Computed values

Crystal & Symmetry & System & Functional & Remark & Result \\
\hline
cubic PtNiSi & F$\bar{4}$3m & - & MACE-MPA-0 (machine-learned potential) & - & isotropic shear modulus μ (Hill approximation) 50.81 GPa; polycrystalline Young's modulus (Hill) 138.9 GPa; elastic stiffness c11 238.5 GPa; elastic stiffness c12 140.8 GPa; elastic stiffness c44 52.18 GPa; highest Gamma-point phonon wavenumber of the calculated cell 314.0 cm⁻¹ \\
Al2InGaP2As2 & R3m & 2 + 2 superlattice & SevenNet-l3i5 (machine-learned potential) & - & cell volume per atom 23.5 Å³ per atom \\
ordered In$_{0.5}$Ga$_{0.5}$S & - & sheet, double layer, interlayer rotation 180°, S–S eclipsed across the interface & LDA & doubtful & CBM depth below vacuum 4.55 eV \\
BiSbSTe$_2$ & - & sheet & r2SCAN+rVV10 & doubtful & CBM depth below vacuum 4.22 eV \\
monoclinic MoWGe$_2$Si$_2$ & C2/m & (2+2) SL & PET-OMat-S (machine-learned potential) & - & incompressibility 181 GPa \\
GeBi$_2$SeTe$_3$ & - & sheet, bilayer, one layer rotated by 180°, Te directly above Se & PBEsol & doubtful & vacuum work function 4.24 eV \\
tetragonal MnCoNi & I4mm & - & PBEsol & doubtful & cell volume per atom 10.1 Å³ per atom \\
InSe & - & sheet, 2L, parallel orientation, Se eclipsing Se & PBE+D3 & - & ionization energy 5.72 eV \\
orthorhombic FeCoB$_2$ & Pmma & (1+1) SL & PBE & - & cell volume per atom 7.9 Å³ per atom \\
tetragonal MgCdSi$_2$As$_4$ & I$\bar{4}$ & - & r2SCAN & - & computed E$_{gap}$ 1.58 eV \\
hexagonal CoMn & P$\bar{6}$m2 & - & PBE & - & density of electronic states g(E) within roughly 0.4 eV on either side of the Fermi level 1.350 states/eV per atom \\
orthorhombic TiNbCo$_2$Pt$_2$Al$_2$ & Pmmm & (1+1) SL & PBEsol & - & ΔE$_f$ -0.55 eV/atom \\
NbSSe & - & sheet, bilayer, one layer rotated by 180°, Se directly above S & rSCAN & doubtful & vacuum work function 6.05 eV \\
orthorhombic SnPbSi$_2$CGe$_3$ & Pmm2 & (1+1) SL & r2SCAN & - & ΔE$_f$ 0.34 eV/atom \\
hexagonal WSeS & P$\bar{6}$m2 & (2+2) SL & rev-vdW-DF2 & - & harmonic mean of the directional hole effective masses 0.748 m0 \\
BiSbSeTe$_2$ & - & sheet, bilayer, one layer rotated by 180°, Te directly above Sb & PBE+D3(BJ) & doubtful & CBM depth below vacuum 4.39 eV \\